{"formula": "Cu3O4Sr", "sg": "Pm-3n, No. 223", "case": "temperature: 300, mass of: Sr, mass: 40.1", "xc": "Boltzmann equation in r2SCAN+U, with Sr's mass set to 40.1", "remark": "without scattering by spins", "average lattice thermal conductivity at 300 K (BTE, r2SCAN+U) with the atomic mass of one element changed [W/(m K)]": 12.41, "phonon thermal conductivity κ_ph in the best heat-conducting direction at 300 K with the mass of one atomic species altered (Boltzmann transport, r2SCAN with a Hubbard U correction) [W/(m K)]": 12.41, "lowest directional κ_L at 300 K (r2SCAN+U, phonon BTE, one element's mass altered) [W/(m K)]": 12.41, "lattice thermal conductivity anisotropy ratio κ_max/κ_min at 300 K (BTE, r2SCAN+U, one element's mass changed)": 1.00, "average isotopically pure lattice thermal conductivity at 300 K (BTE, r2SCAN+U, atomic mass of one element modified) [W/(m K)]": 12.57, "lattice thermal conductivity along the a axis at 300 K from the Boltzmann transport equation using r²SCAN+U, with the mass of one element altered [W/(m K)]": 12.41}
{"formula": "GaO4V", "sg": "Cmcm, No. 63", "case": "temperature: 300, mass of: Ga, mass: 52.0", "xc": "Boltzmann equation in r2SCAN+U, with Ga's mass set to 52", "average lattice thermal conductivity at 300 K (BTE, r2SCAN+U) with the atomic mass of one element changed [W/(m K)]": 13.64, "phonon thermal conductivity κ_ph in the best heat-conducting direction at 300 K with the mass of one atomic species altered (Boltzmann transport, r2SCAN with a Hubbard U correction) [W/(m K)]": 16.71, "lowest directional κ_L at 300 K (r2SCAN+U, phonon BTE, one element's mass altered) [W/(m K)]": 11.56, "lattice thermal conductivity anisotropy ratio κ_max/κ_min at 300 K (BTE, r2SCAN+U, one element's mass changed)": 1.44, "average isotopically pure lattice thermal conductivity at 300 K (BTE, r2SCAN+U, atomic mass of one element modified) [W/(m K)]": 13.70, "average phonon linewidth-to-frequency ratio at 300 K from the r2SCAN+U Boltzmann transport equation with the mass of one element modified [%]": 1.53}
{"formula": "CsCuO2", "sg": "Cmcm", "case": "temperature: 300, mass of: Cs, mass: 23.0", "xc": "Boltzmann equation in r2SCAN+U, with Cs's mass set to 23", "average lattice thermal conductivity at 300 K (BTE, r2SCAN+U) with the atomic mass of one element changed [W/(m K)]": 4.47, "phonon thermal conductivity κ_ph in the best heat-conducting direction at 300 K with the mass of one atomic species altered (Boltzmann transport, r2SCAN with a Hubbard U correction) [W/(m K)]": 10.47, "lowest directional κ_L at 300 K (r2SCAN+U, phonon BTE, one element's mass altered) [W/(m K)]": 1.41, "lattice thermal conductivity anisotropy ratio κ_max/κ_min at 300 K (BTE, r2SCAN+U, one element's mass changed)": 7.45, "average isotopically pure lattice thermal conductivity at 300 K (BTE, r2SCAN+U, atomic mass of one element modified) [W/(m K)]": 4.52, "average phonon linewidth-to-frequency ratio at 300 K from the r2SCAN+U Boltzmann transport equation with the mass of one element modified [%]": 3.46}
{"formula": "Mn2O9P2Sr", "sg": "C2, No. 5", "case": "temperature: 300, mass of: Sr, mass: 226.0", "xc": "Boltzmann equation in r2SCAN+U, with Sr's mass set to 226", "remark": "without scattering by spins", "average lattice thermal conductivity at 300 K (BTE, r2SCAN+U) with the atomic mass of one element changed [W/(m K)]": 2.03, "phonon thermal conductivity κ_ph in the best heat-conducting direction at 300 K with the mass of one atomic species altered (Boltzmann transport, r2SCAN with a Hubbard U correction) [W/(m K)]": 3.11, "lowest directional κ_L at 300 K (r2SCAN+U, phonon BTE, one element's mass altered) [W/(m K)]": 1.02, "lattice thermal conductivity anisotropy ratio κ_max/κ_min at 300 K (BTE, r2SCAN+U, one element's mass changed)": 3.04, "average isotopically pure lattice thermal conductivity at 300 K (BTE, r2SCAN+U, atomic mass of one element modified) [W/(m K)]": 2.03, "lattice thermal conductivity along the a axis at 300 K from the Boltzmann transport equation using r²SCAN+U, with the mass of one element altered [W/(m K)]": 3.09}
{"formula": "Cu6GdIO8", "sg": "Fm-3m, No. 225", "case": "temperature: 300, mass of: I, mass: 260.0", "xc": "Boltzmann equation in r2SCAN+U, with I's mass set to 260", "remark": "without scattering by electrons or spins; metallic, and in good metals electrons carry most of the heat; the lattice part leaves out scattering by electrons, so may be too high", "average lattice thermal conductivity at 300 K (BTE, r2SCAN+U) with the atomic mass of one element changed [W/(m K)]": 9.44, "phonon thermal conductivity κ_ph in the best heat-conducting direction at 300 K with the mass of one atomic species altered (Boltzmann transport, r2SCAN with a Hubbard U correction) [W/(m K)]": 9.44, "lowest directional κ_L at 300 K (r2SCAN+U, phonon BTE, one element's mass altered) [W/(m K)]": 9.44, "lattice thermal conductivity anisotropy ratio κ_max/κ_min at 300 K (BTE, r2SCAN+U, one element's mass changed)": 1.00, "average isotopically pure lattice thermal conductivity at 300 K (BTE, r2SCAN+U, atomic mass of one element modified) [W/(m K)]": 9.60, "lattice thermal conductivity along the a axis at 300 K from the Boltzmann transport equation using r²SCAN+U, with the mass of one element altered [W/(m K)]": 9.44}
{"formula": "GaO4Sb", "sg": "Cmmm, No. 65", "case": "temperature: 300, mass of: Ga, mass: 52.0", "xc": "Boltzmann equation in r2SCAN+U, with Ga's mass set to 52", "average lattice thermal conductivity at 300 K (BTE, r2SCAN+U) with the atomic mass of one element changed [W/(m K)]": 34.49, "phonon thermal conductivity κ_ph in the best heat-conducting direction at 300 K with the mass of one atomic species altered (Boltzmann transport, r2SCAN with a Hubbard U correction) [W/(m K)]": 47.89, "lowest directional κ_L at 300 K (r2SCAN+U, phonon BTE, one element's mass altered) [W/(m K)]": 18.87, "lattice thermal conductivity anisotropy ratio κ_max/κ_min at 300 K (BTE, r2SCAN+U, one element's mass changed)": 2.54, "average isotopically pure lattice thermal conductivity at 300 K (BTE, r2SCAN+U, atomic mass of one element modified) [W/(m K)]": 34.88, "average phonon linewidth-to-frequency ratio at 300 K from the r2SCAN+U Boltzmann transport equation with the mass of one element modified [%]": 0.90}
{"formula": "K2NiO2", "sg": "I4/mmm, No. 139", "case": "temperature: 300, mass of: O, mass: 64.0", "xc": "Boltzmann equation in r2SCAN+U, with O's mass set to 64", "remark": "without scattering by spins", "average lattice thermal conductivity at 300 K (BTE, r2SCAN+U) with the atomic mass of one element changed [W/(m K)]": 2.52, "phonon thermal conductivity κ_ph in the best heat-conducting direction at 300 K with the mass of one atomic species altered (Boltzmann transport, r2SCAN with a Hubbard U correction) [W/(m K)]": 2.64, "lowest directional κ_L at 300 K (r2SCAN+U, phonon BTE, one element's mass altered) [W/(m K)]": 2.46, "lattice thermal conductivity anisotropy ratio κ_max/κ_min at 300 K (BTE, r2SCAN+U, one element's mass changed)": 1.07, "average isotopically pure lattice thermal conductivity at 300 K (BTE, r2SCAN+U, atomic mass of one element modified) [W/(m K)]": 2.53, "lattice thermal conductivity along the a axis at 300 K from the Boltzmann transport equation using r²SCAN+U, with the mass of one element altered [W/(m K)]": 2.46}
{"formula": "Bi2NiO6", "sg": "P4_2/mnm, No. 136", "case": "temperature: 300, grain: 20, mass of: Bi, mass: 54.5", "xc": "Boltzmann equation in r2SCAN+U, with Bi's mass set to 54.5", "remark": "without scattering by spins", "average lattice thermal conductivity at 300 K (BTE, r2SCAN+U) with the atomic mass of one element changed [W/(m K)]": 13.59, "phonon thermal conductivity κ_ph in the best heat-conducting direction at 300 K with the mass of one atomic species altered (Boltzmann transport, r2SCAN with a Hubbard U correction) [W/(m K)]": 15.49, "lowest directional κ_L at 300 K (r2SCAN+U, phonon BTE, one element's mass altered) [W/(m K)]": 12.65, "lattice thermal conductivity anisotropy ratio κ_max/κ_min at 300 K (BTE, r2SCAN+U, one element's mass changed)": 1.23, "average isotopically pure lattice thermal conductivity at 300 K (BTE, r2SCAN+U, atomic mass of one element modified) [W/(m K)]": 13.73, "lattice thermal conductivity along the a axis at 300 K from the Boltzmann transport equation using r²SCAN+U, with the mass of one element altered [W/(m K)]": 12.65}
{"formula": "inverse spinel Fe2NiO4", "sg": "P4_122, No. 91", "case": "temperature: 300, mass of: Ni, mass: 180.0", "xc": "Boltzmann equation in r2SCAN+U, with Ni's mass set to 180", "remark": "without scattering by spins", "average lattice thermal conductivity at 300 K (BTE, r2SCAN+U) with the atomic mass of one element changed [W/(m K)]": 17.38, "phonon thermal conductivity κ_ph in the best heat-conducting direction at 300 K with the mass of one atomic species altered (Boltzmann transport, r2SCAN with a Hubbard U correction) [W/(m K)]": 17.97, "lowest directional κ_L at 300 K (r2SCAN+U, phonon BTE, one element's mass altered) [W/(m K)]": 17.08, "lattice thermal conductivity anisotropy ratio κ_max/κ_min at 300 K (BTE, r2SCAN+U, one element's mass changed)": 1.05, "average isotopically pure lattice thermal conductivity at 300 K (BTE, r2SCAN+U, atomic mass of one element modified) [W/(m K)]": 17.78, "lattice thermal conductivity along the a axis at 300 K from the Boltzmann transport equation using r²SCAN+U, with the mass of one element altered [W/(m K)]": 17.08}
{"formula": "Fe2O4Si", "sg": "Pnma, No. 62", "case": "temperature: 300, mass of: Fe, mass: 24.3", "xc": "Boltzmann equation in r2SCAN+U, with Fe's mass set to 24.3", "remark": "without scattering by spins", "average lattice thermal conductivity at 300 K (BTE, r2SCAN+U) with the atomic mass of one element changed [W/(m K)]": 5.02, "phonon thermal conductivity κ_ph in the best heat-conducting direction at 300 K with the mass of one atomic species altered (Boltzmann transport, r2SCAN with a Hubbard U correction) [W/(m K)]": 6.51, "lowest directional κ_L at 300 K (r2SCAN+U, phonon BTE, one element's mass altered) [W/(m K)]": 2.97, "lattice thermal conductivity anisotropy ratio κ_max/κ_min at 300 K (BTE, r2SCAN+U, one element's mass changed)": 2.19, "average isotopically pure lattice thermal conductivity at 300 K (BTE, r2SCAN+U, atomic mass of one element modified) [W/(m K)]": 5.04, "lattice thermal conductivity along the a axis at 300 K from the Boltzmann transport equation using r²SCAN+U, with the mass of one element altered [W/(m K)]": 2.97}
{"formula": "inverse trirutile Cr2O6W", "case": "temperature: 300, grain: 50, mass of: W, mass: 52.0", "xc": "Boltzmann equation in r2SCAN+U, with W's mass set to 52", "remark": "without scattering by spins", "average lattice thermal conductivity at 300 K (BTE, r2SCAN+U) with the atomic mass of one element changed [W/(m K)]": 35.42, "phonon thermal conductivity κ_ph in the best heat-conducting direction at 300 K with the mass of one atomic species altered (Boltzmann transport, r2SCAN with a Hubbard U correction) [W/(m K)]": 39.28, "lowest directional κ_L at 300 K (r2SCAN+U, phonon BTE, one element's mass altered) [W/(m K)]": 33.48, "lattice thermal conductivity anisotropy ratio κ_max/κ_min at 300 K (BTE, r2SCAN+U, one element's mass changed)": 1.17, "average isotopically pure lattice thermal conductivity at 300 K (BTE, r2SCAN+U, atomic mass of one element modified) [W/(m K)]": 35.91, "lattice thermal conductivity along the a axis at 300 K from the Boltzmann transport equation using r²SCAN+U, with the mass of one element altered [W/(m K)]": 33.48}
{"formula": "MgNi4O8", "sg": "R-3m, No. 166", "case": "temperature: 300, mass of: Mg, mass: 58.7", "xc": "Boltzmann equation in r2SCAN+U, with Mg's mass set to 58.7", "remark": "without scattering by spins", "average lattice thermal conductivity at 300 K (BTE, r2SCAN+U) with the atomic mass of one element changed [W/(m K)]": 26.95, "phonon thermal conductivity κ_ph in the best heat-conducting direction at 300 K with the mass of one atomic species altered (Boltzmann transport, r2SCAN with a Hubbard U correction) [W/(m K)]": 34.58, "lowest directional κ_L at 300 K (r2SCAN+U, phonon BTE, one element's mass altered) [W/(m K)]": 11.70, "lattice thermal conductivity anisotropy ratio κ_max/κ_min at 300 K (BTE, r2SCAN+U, one element's mass changed)": 2.96, "average isotopically pure lattice thermal conductivity at 300 K (BTE, r2SCAN+U, atomic mass of one element modified) [W/(m K)]": 28.16, "lattice thermal conductivity along the a axis at 300 K from the Boltzmann transport equation using r²SCAN+U, with the mass of one element altered [W/(m K)]": 34.58}
{"formula": "MnNiO6Sb2", "sg": "C2/c, No. 15", "case": "temperature: 300, mass of: Sb, mass: 209.0", "xc": "Boltzmann equation in r2SCAN+U, with Sb's mass set to 209", "remark": "without scattering by spins", "average lattice thermal conductivity at 300 K (BTE, r2SCAN+U) with the atomic mass of one element changed [W/(m K)]": 4.38, "phonon thermal conductivity κ_ph in the best heat-conducting direction at 300 K with the mass of one atomic species altered (Boltzmann transport, r2SCAN with a Hubbard U correction) [W/(m K)]": 5.37, "lowest directional κ_L at 300 K (r2SCAN+U, phonon BTE, one element's mass altered) [W/(m K)]": 3.83, "lattice thermal conductivity anisotropy ratio κ_max/κ_min at 300 K (BTE, r2SCAN+U, one element's mass changed)": 1.40, "average isotopically pure lattice thermal conductivity at 300 K (BTE, r2SCAN+U, atomic mass of one element modified) [W/(m K)]": 4.40, "lattice thermal conductivity along the a axis at 300 K from the Boltzmann transport equation using r²SCAN+U, with the mass of one element altered [W/(m K)]": 4.22}
{"formula": "FeGe2MgO6", "sg": "C2/c, No. 15", "case": "temperature: 300, mass of: Fe, mass: 180.0", "xc": "Boltzmann equation in r2SCAN+U, with Fe's mass set to 180", "remark": "without scattering by spins", "average lattice thermal conductivity at 300 K (BTE, r2SCAN+U) with the atomic mass of one element changed [W/(m K)]": 6.89, "phonon thermal conductivity κ_ph in the best heat-conducting direction at 300 K with the mass of one atomic species altered (Boltzmann transport, r2SCAN with a Hubbard U correction) [W/(m K)]": 8.97, "lowest directional κ_L at 300 K (r2SCAN+U, phonon BTE, one element's mass altered) [W/(m K)]": 5.54, "lattice thermal conductivity anisotropy ratio κ_max/κ_min at 300 K (BTE, r2SCAN+U, one element's mass changed)": 1.62, "average isotopically pure lattice thermal conductivity at 300 K (BTE, r2SCAN+U, atomic mass of one element modified) [W/(m K)]": 6.98, "lattice thermal conductivity along the a axis at 300 K from the Boltzmann transport equation using r²SCAN+U, with the mass of one element altered [W/(m K)]": 5.93}
{"formula": "Ag11O26V6", "sg": "P-1, No. 2", "case": "temperature: 300, mass of: Ag, mass: 63.5", "xc": "Boltzmann equation in r2SCAN+U, with Ag's mass set to 63.5", "remark": "without scattering by spins", "average lattice thermal conductivity at 300 K (BTE, r2SCAN+U) with the atomic mass of one element changed [W/(m K)]": 1.58, "phonon thermal conductivity κ_ph in the best heat-conducting direction at 300 K with the mass of one atomic species altered (Boltzmann transport, r2SCAN with a Hubbard U correction) [W/(m K)]": 2.03, "lowest directional κ_L at 300 K (r2SCAN+U, phonon BTE, one element's mass altered) [W/(m K)]": 1.27, "lattice thermal conductivity anisotropy ratio κ_max/κ_min at 300 K (BTE, r2SCAN+U, one element's mass changed)": 1.60, "average isotopically pure lattice thermal conductivity at 300 K (BTE, r2SCAN+U, atomic mass of one element modified) [W/(m K)]": 1.59, "lattice thermal conductivity along the a axis at 300 K from the Boltzmann transport equation using r²SCAN+U, with the mass of one element altered [W/(m K)]": 1.45}
{"formula": "BiFeO4", "sg": "I41md", "case": "temperature: 300, mass of: Bi, mass: 55.8", "xc": "Boltzmann equation in r2SCAN+U, with Bi's mass set to 55.8", "remark": "without scattering by spins", "average lattice thermal conductivity at 300 K (BTE, r2SCAN+U) with the atomic mass of one element changed [W/(m K)]": 13.67, "phonon thermal conductivity κ_ph in the best heat-conducting direction at 300 K with the mass of one atomic species altered (Boltzmann transport, r2SCAN with a Hubbard U correction) [W/(m K)]": 16.41, "lowest directional κ_L at 300 K (r2SCAN+U, phonon BTE, one element's mass altered) [W/(m K)]": 12.29, "lattice thermal conductivity anisotropy ratio κ_max/κ_min at 300 K (BTE, r2SCAN+U, one element's mass changed)": 1.33, "average isotopically pure lattice thermal conductivity at 300 K (BTE, r2SCAN+U, atomic mass of one element modified) [W/(m K)]": 13.70, "lattice thermal conductivity along the a axis at 300 K from the Boltzmann transport equation using r²SCAN+U, with the mass of one element altered [W/(m K)]": 12.29}